{"compound": "Hg3Zn2Te5", "space_group": "C2", "method": "r2SCAN+D3(BJ)", "effective mass of electrons [m0]": 0.03}
{"compound": "tetragonal TiInAg2CuSe4", "space_group": "P-42m", "method": "HSE", "effective mass of electrons [m0]": 0.79}